HSE06 run on AsInO3 [R3m, rhombohedral] finished: mean atomic volume = 15.7 Å³/atom